We ran r2SCAN on HSE06 geometries on Os on Ga's site in wurtzite GaN (space group P63mc) (charge +3, spin 1, about C3v symmetry, nucleus: Ga with 4 N at 1.94 to 1.96 Å, 4.55 Å from the atom with the most spin, mean of 3 alike) (remark: the sign means little, as η is near 1) and found that its ⁶⁹Ga quadrupole coupling constant is -5.93 MHz.

We ran r2SCAN on HSE06 geometries on a Br dopant on an O site (Br(O)) in beta-gallia (space group No. 12) (charge +2, spin 1/2, on the O site with 3 Ga at a mean 1.91 Å, about C1 symmetry, nucleus: Ga with 4 O at 1.80 to 1.93 Å, 1.93 Å from the atom with the most spin) (remark: this charge is never the stable one) and found that its ⁶⁹Ga quadrupole coupling constant is 28.7 MHz and its local spin population from Voronoi analysis is -0.007 electrons.